DFT results

| Compound | Space group | System | Theory | Result | observed |
|---|---|---|---|---|---|
| Ag2IBr | Pmmm | - | r2SCAN+rVV10 | formation energy -0.3 eV per atom | - |
| K2VAsO5 | Pm | - | r²SCAN | energy above the lowest-energy combination of other phases 28 meV/atom | - |
| Ca$_3$P$_3$N$_7$ | C222$_1$, #20 | - | r²SCAN | formation energy -1.1 eV per atom | - |
| Pd$_3$H$_2$ | P$\bar{3}$m1, #164 | element: H | GGA-PBEsol | binding energy averaged over all H atoms in the crystal 0.37 eV per atom; H-induced volumetric strain with respect to the empty framework 11.1 % | - |
| CuMn$_2$F$_6$ | C2/m, #12 | double counting: following, kelvin: 600 | PBEsol+DMFT at 600 K, paramagnetic | largest screened local moment along one axis from paramagnetic DMFT 4.9 Bohr magnetons; largest unscreened (instantaneous) local moment along one axis within DMFT 4.92 Bohr magnetons | - |
| LaTa$_7$N$_2$ | P4/mmm, #123 | - | r²SCAN | modulus of rigidity 55 GPa; Young modulus 149 GPa | - |
| Li2BaSi2O6 | P21 | - | r²SCAN | magnetic moment 0.0 Bohr magnetons per atom | - |
| La$_2$CuSbS$_5$ | Ima2, #46 | - | GGA-PBE | average volume per atom 22 Å3/atom | - |
| Lu$_3$Ni$_3$Ga$_8$ | Immm, #71 | - | r²SCAN | volumetric mass density 9.17 g/cm^3; energy above the lowest-energy combination of other phases 19 meV/atom; crystal binding energy relative to isolated atoms 4.14 eV per atom; DOS(E$_F$) 0.35 per eV per atom | - |
| AgCoS$_2$ | R3m, #160 | - | HSE | calculated band gap 1.4 eV | - |
| NaCaVO4 | Cmcm | - | r²SCAN | calculated band gap 4.1 eV | - |
| rock-salt hafnium monoboride | Fm$\bar{3}$m, #225 | - | GGA-PBE | average volume per atom 14 Å3/atom | - |
| MnScTiO$_4$ | C2/c, #15 | double counting: following, kelvin: 600 | PBEsol+DMFT at 600 K | proportion of states on the magnetic ions at that gap's poorer edge 83 % | - |
| Zr$_8$H$_9$ | R32, #155 | - | r²SCAN | average volume per atom 12 Å3/atom | - |
| Na$_2$SnS$_3$ | Cc, #9 | - | r²SCAN | volumetric mass density 2.94 g/cm^3; crystal binding energy relative to isolated atoms 3.35 eV per atom | Na2SnS3 (α (low-temperature), monoclinic, C2/c): density 3.43 g/cm³ (calculated from X-ray cell) |
| W$_3$O$_4$Cl$_8$ | P1, #1 | - | r²SCAN | volumetric mass density 4.25 g/cm^3; energy above the lowest-energy combination of other phases 14 meV/atom; crystal binding energy relative to isolated atoms 4.58 eV per atom | - |